- RuReO6 in R-3: r²SCAN bulk modulus 44 GPa
- Cu2PSe4F in C2: r2SCAN+rVV10 calculated band gap 0.44 eV
- MgAl2SnSb4 in I-42m: r2SCAN+rVV10 volume 31.6 Å³/atom
- Sc2MgGeP4 in P3m1: r2SCAN+rVV10 volume 20.3 Å³/atom
- FeGaB in Cmcm: r²SCAN density 7.35 g/cm³, energy above competing phases 178 meV/atom, cohesive energy 4.56 eV/atom, states at Fermi level 0.25 per eV per atom
- MnTi2Ta17Nb4S16 in Pm: LDA energy of formation -0.84 eV/atom
- ferroferric oxide in P21/m: r2SCAN+U magnetisation with spins free to turn 0.18 T, net moment per magnetic atom with spins free to turn 0.39 μB
- Zr3Co in Cmcm, (041) surface: r²SCAN work function 3.46 eV